Simulation summary

[ωB97M-V//ωB97X-D3(BJ)] gaseous ScCl2(NHtBu), name: (tert-butylamido)dichloroscandium: N 2p share of the orbital emptied by vertical ionization = 70 %, Sc 3d share of the orbital emptied by vertical ionization = 12 %, C 2p share of the orbital emptied by vertical ionization = 11 %, share of the orbital emptied by vertical ionization that lies outside the free atoms' occupied shells = 4 %, root-mean-square radius of the orbital emptied by vertical ionization = 1.5 Å